| Crystal | System | Functional | Remark | Distance from the added O to the nearest Ru (after relaxation) [Å] |
|---|---|---|---|---|
| a shorted capacitor of polar (Pca21) Hf0.5Zr0.5O2 (111) between Ru(0001) electrodes | 6 cation planes thick, ordered alloy, hcp Ru strained to fit the film, abrupt single-domain model, polarization counted from cubic fluorite, polarized from bottom to top, with one added O atom in the bottom electrode, one per 45 Å², neutral cell | r2SCAN+rVV10 | not checked against measurements | 1.89 |